With MACE-MPA-0 (machine-learned potential), we obtain for MgAg₂GeSe₄ [I4̄2m, No. 121] (remark: without LO-TO splitting) a top zone-centre optical mode of 253 cm-1.
With MVS, we obtain for Y2Ag2Se3S [Cm] a CBM effective mass of 0.76 mₑ.
In experiments on Al0.5In0.5N (alloy, wurtzite, P63mc), the optical gap is 2.56 eV (film, sputtered on sapphire, degenerate n-type 10^20-10^21 cm-3, Burstein-Moss shifted). With DD-PBE0, we obtain for InAlN₂ [P3m1, No. 156] ((112̄0) in-plane biaxial strain of -1%) a theoretical smallest valence-to-conduction band gap at the same k-point of 2.151 eV.
Calculations on NiCu2In [P4/mmm] (on the lattice of NiCu2Al) with optB86b-vdW yield a magnetic moment of 0.0 Bohr magnetons per atom.
With PBEsol, we obtain for Pb₃Sn₃S₄Se₂ [P3m1, No. 156] (uniaxially strained by +1% along [0001]) a frequency of the lowest Γ-point optical mode (negative values denote imaginary frequencies) of 30.49 cm-1.
With evGW0@r²SCAN, we obtain for Cd3ZnTe4 [P3m1] a theoretical smallest valence-to-conduction band gap at the same k-point of 1.799 eV.
With PBEsol, we obtain for Ca₂NiPtIn₄ [Amm2, No. 38] an average volume per atom of 21 Å3/atom.
With PET-OMat-S (machine-learned potential), we obtain for Ta₂MoCo [P4/mmm, No. 123] an average volume per atom of 16 Å3/atom.
In experiments on unstrained IrAs2 (P21/c), the optical gap is 1.0 eV (298 K, approximate). Calculations on iridium diarsenide [P2₁/c, No. 14] (at the lattice parameters of CoAs₂) with GW (G₀W₀@HSE06) yield a theoretical energy band gap of 1.6 eV.
Calculations on GePb₂Si₂C₄Sn [P1, No. 1] (uniaxially strained by -1% along [001]) with r2SCAN yield an average volume per atom of 16 Å3/atom.
With PET-OMat-S (machine-learned potential), we obtain for In₃Al₄P₄As₃ [R3m, No. 160] an average volume per atom of 24 Å3/atom.
With PBEsol, we obtain for ScInAlN₃ [P3m1, No. 156] an enthalpy of formation of -1.0 eV atom⁻¹.
With PBEsol, we obtain for NbIrP [P6̄2m, No. 189] a crystallographic density Dx of 12.26 g/cm^3, an average nearest-neighbor distance ⟨dNN⟩ of 2.384 Å, a unit cell dimension a of 6.193 Å, a lattice parameter c of 3.867 Å and an average distance from the Nb site to its 15 nearest neighbors of 2.915 Å.
With PET-OMAD-S (machine-learned potential), we obtain for Pb₄S₃Se [R3m, No. 160] a frequency of the lowest Γ-point optical mode (negative values denote imaginary frequencies) of 38.11 cm-1.
With SevenNet-0 (machine-learned potential), we obtain for Sc₃PdGa₃Ge₂ [P6̄2m, No. 189] (remark: without LO-TO splitting) a top zone-centre optical mode of 186 cm-1.
Calculations on Zn₂AsBr [P4̄m2, No. 115] with HSE06 yield a theoretical energy band gap of 2.1 eV.
With PBEsol, we obtain for Zn2TiPbO6 [R3] a stiffness matrix element C33 of 229.6 GPa, a stiffness matrix element C44 of 54.99 GPa, a ν_VRH of 0.338, a polycrystalline longitudinal elastic wave velocity vl of 5.917 km s⁻¹, a vt (polycrystal) of 2.928 km s⁻¹ and a Debye temperature derived from elastic moduli of 437.4 K.
With HLE16, we obtain for barium triselenide [P4/mbm, No. 127] a CBM effective mass of 0.52 mₑ.
Calculations on Zr2AuGa [Cmmm] with r2SCAN yield a frequency of the lowest Γ-point optical mode (negative values denote imaginary frequencies) of 51.02 cm-1.
Calculations on wurtzite beryllium sulfide [P6₃mc, No. 186] ((112̄0) in-plane biaxial strain of +1.5%) with r2SCAN (remark: without LO-TO splitting) yield a top zone-centre optical mode of 587 cm-1.
Calculations on BaSr2Zn3O6 [C2] (at 6 GPa) with HSE06 yield a theoretical energy band gap of 4.1 eV.
Calculations on Ca₂Fe₂Ge₂C [C2/m, No. 12] with HSE12s yield an average volume per atom of 16 Å3/atom.
Calculations on Na₂TiCrS₄ [P2/m, No. 10] with r2SCAN yield an average volume per atom of 18 Å3/atom.
With MS0, we obtain for BaSWO₆ [P3, No. 143] an average volume per atom of 16 Å3/atom.
Calculations on Pt₂SnSiS₂ [P2₁, No. 4] with r2SCAN yield a mh* (harmonic average over directions) of 0.376 mₑ, an ω_max(Γ) of the simulation cell of 388.9 cm-1 and an energy of mixing ΔE_mix (reference states: PtSiS and PtSnS, both in space group Pca21) of 45.03 meV atom⁻¹.
With PBEsol, we obtain for NiPtAl₂ [P4/mmm, No. 123] (uniaxially strained by +0.8% along [001]) a frequency of the lowest Γ-point optical mode (negative values denote imaginary frequencies) of 104.8 cm-1.
With MS-PBEl, we obtain for TaWMoAs₃ [R3, No. 146] a near-Fermi-level density of states (DOS, window half-width ≈ 0.2 eV) of 0.571 states/eV per atom.
Calculations on CrFe₅Pd₄ [Cmmm, No. 65] with RPA@PBEsol (remark: doubtful: it includes the strain energy of another functional's geometry) yield an energy of mixing ΔE_mix (reference states: Cr₃Pd₂ and Fe₃Pd₂, both in space group I4/mmm) of 57.87 meV atom⁻¹.
With PBEsol, we obtain for KLi₂P [R3m, No. 160] a frequency of the lowest Γ-point optical mode (negative values denote imaginary frequencies) of 68.99 cm-1, a lattice thermal conductivity (κxx + κyy + κzz)/3 at 300 K of 3.266 W m⁻¹ K⁻¹, a lattice contribution to the thermal conductivity normal to the c axis at 300 K of 3.602 W m⁻¹ K⁻¹, a c-axis lattice thermal conductivity at 300 K of 2.594 W m⁻¹ K⁻¹ and a Tr(κL)/3 at 300 K with zero isotopic mass variance of 3.317 W m⁻¹ K⁻¹.
With BEEF-vdW, we obtain for GaSb₃Se₄Te₂ [R3m, No. 160] ((0001) in-plane biaxial strain of -0.8%) an E_strained − E_unstrained of 0.923 meV atom⁻¹ and a direction-averaged in-plane stress σip (positive for tension) of -0.590 GPa.
Calculations on GaAl2BSb4 [Amm2] with LDA yield a frequency of the lowest Γ-point optical mode (negative values denote imaginary frequencies) of 34.95 cm-1.
With B3LYP, we obtain for HgInPS [R3m, No. 160] a theoretical energy band gap of 1.0 eV.